First-principles data

1. RaN2 (space group C2/c): r2SCAN average volume per atom 20.2 Å3/atom
2. Mn2Ir3Ge (space group P-3m1), under an applied pressure of 6 GPa: HSE06 average volume per atom 13.7 Å3/atom